Calculated properties

Calculations on a near-interface O vacancy with added NH, for a-ZrO2 on a-Al2O3 (0.1 Å from interface 1 on the amorphous Al2O3 side) with HSE06 (remark: one site in one model) yield a net spin moment, q = +1 of 1 μB and a maximum Hirshfeld spin moment on a single atom (N), charge state +1 of 0.74 μB.
With HSE06, we obtain for Ga interstitial near the amorphous Al2O3/amorphous InGaZn4O7 interface (site in a-Al2O3 at 4.6 Å from interface no. 2, coordinated by 4 O in the +3 state and by 1 O in the +1 state) (remark: one site in one model) a net spin moment, q = +1 of 0.00 μB, a shortest bond distance from the Ga atom, to a neighbouring O, charge state +1 of 2.074 Å and an IAO partial charge on Ga (charge state +1) of 0.53 e.